Simulation summary

amorphous oxide with a metal composition of In:Ga:Zn = 4:2:3, O atom (bonded to 4 In; 3.17 Å from the defect) at interstitial H (charge +1; as a hydroxyl; nearest metals In at 2.6 Å, In at 2.7 Å, Zn at 2.9 Å, In at 3.2 Å and In at 3.3 Å) | HSE06 on r²SCAN geometries (remark: such values missed their lab check; a learned potential made the glass) | quadrupole coupling C_Q of ¹⁷O: 2.57 MHz